Q: What does LDA give for orthorhombic MgSnO3 (magnesium tin oxide) [Cmcm, No. 63]?
A: The calculated minimum direct band gap is 2.202 eV.

Q: What does HSE06 give for CsRbK2Au2Sb2 [Pm] (-0.5% biaxial strain in the (001) plane)?
A: The calculated minimum direct band gap is 1.616 eV.